Calculated properties

Task: estimate the TM result for the (100) surface of Zr2Sb (I4/mmm) (6.1 Å film).
Answer: workfunction 3.64 eV

Q: What does PBEsol give for the (11-20) surface of AgZnGa (P3m1) (5.8 Å film) (remark: doubtful)?
A: The workfunction is 4.14 eV.